sapphire (aluminum(III) oxide), C dopant on an Al site adjacent to a C dopant on an O site, in its lowest form at each charge; DD-r2SCAN (remark: the supercell may bias an open shell's anisotropy; not checked against measurements); slope of the formation energy with tensile biaxial strain in the (001) plane (charge 0): 61 meV/%; slope of the formation energy with tensile strain under uniaxial stress along [100] (charge 0, minimum over orientations): -2 meV/%; slope of the formation energy with tensile strain under uniaxial stress along [100] (charge 0, maximum over orientations): 40 meV/%
monoclinic gallium sesquioxide, Zr dopant on a Ga site adjacent to a Ga vacancy, in its lowest form at each charge; DFT-r2SCAN (remark: the supercell may bias an open shell's anisotropy; not checked against measurements); slope of the formation energy with tensile biaxial strain in the (001) plane (charge 0): -37 meV/%; slope of the formation energy with tensile strain under uniaxial stress along [100] (charge 0): -33 meV/%
MgO (space group Fm-3m), N on O's site next to Na on Mg's site, in its lowest form at each charge; DFT-HSE06 (remark: the supercell may bias an open shell's anisotropy; not checked against measurements); slope of the formation energy with tensile biaxial strain in the (001) plane (charge 0, minimum over orientations): -126 meV/%; slope of the formation energy with tensile biaxial strain in the (001) plane (charge 0, maximum over orientations): -113 meV/%; slope of the formation energy with tensile strain under uniaxial stress along [110] (charge 0, minimum over orientations): -96 meV/%; slope of the formation energy with tensile strain under uniaxial stress along [110] (charge 0, maximum over orientations): -24 meV/%
cubic yttrium sesquioxide (space group Ia-3), Zr dopant on an Y site adjacent to a Zr dopant on an Y site, in its lowest form at each charge; DFT-r2SCAN (remark: the supercell may bias an open shell's anisotropy; not checked against measurements); slope of the formation energy with tensile biaxial strain in the (001) plane (charge -1, Fermi level at the valence band top, minimum over orientations): 44 meV/%; slope of the formation energy with tensile biaxial strain in the (001) plane (charge -1, Fermi level at the valence band top, maximum over orientations): 63 meV/%; slope of the formation energy with tensile strain under uniaxial stress along [110] (charge -1, Fermi level at the valence band top, minimum over orientations): -13 meV/%; slope of the formation energy with tensile strain under uniaxial stress along [110] (charge -1, Fermi level at the valence band top, maximum over orientations): 48 meV/%
cassiterite (tin(IV) oxide), Ta dopant on a Sn site adjacent to a Zn dopant on a Sn site, in its lowest form at each charge; DFT-HSE06 (remark: the supercell may bias an open shell's anisotropy; not checked against measurements); slope of the formation energy with tensile biaxial strain in the (001) plane (charge 0): -35 meV/%; slope of the formation energy with tensile strain under uniaxial stress along [100] (charge 0): -7 meV/%
HfSiO4 (space group I41/amd), Ni on Hf's site, in its lowest form at each charge; DFT-r2SCAN (remark: the supercell may bias an open shell's anisotropy; not checked against measurements); slope of the formation energy with tensile biaxial strain in the (001) plane (charge 0): 81 meV/%; slope of the formation energy with tensile strain under uniaxial stress along [100] (charge 0, minimum over orientations): 3 meV/%; slope of the formation energy with tensile strain under uniaxial stress along [100] (charge 0, maximum over orientations): 74 meV/%
beta-trisilicon tetranitride (space group P6<sub>3</sub>/m), interstitial Fe atom, in its lowest form at each charge; DFT-r2SCAN (remark: the supercell may bias an open shell's anisotropy; not checked against measurements); slope of the formation energy with tensile biaxial strain in the (001) plane (charge +1, Fermi level at the valence band top): -30 meV/%; slope of the formation energy with tensile strain under uniaxial stress along [100] (charge +1, Fermi level at the valence band top): -9 meV/%
hafnium zirconate (HfZrO<sub>4</sub>) (space group Pc), N dopant on an O site adjacent to a N dopant on an O site, an ordered alloy, in its lowest form at each charge; DFT-HSE06 (remark: the supercell may bias an open shell's anisotropy; not checked against measurements); slope of the formation energy with tensile biaxial strain in the (001) plane (charge +1, Fermi level at the valence band top): -62 meV/%; slope of the formation energy with tensile strain under uniaxial stress along [100] (charge +1, Fermi level at the valence band top): 15 meV/%